First-principles data

crystal, symmetry, method, remark, result
cubic MnRbCl₃, -, MS1, -, electron effective mass m* 0.88 mₑ
CdPb₄SeTe₄, "I4/mmm, no. 139", GFN1-xTB (tight binding), without LO-TO splitting, ω_max(Γ) 166 cm^-1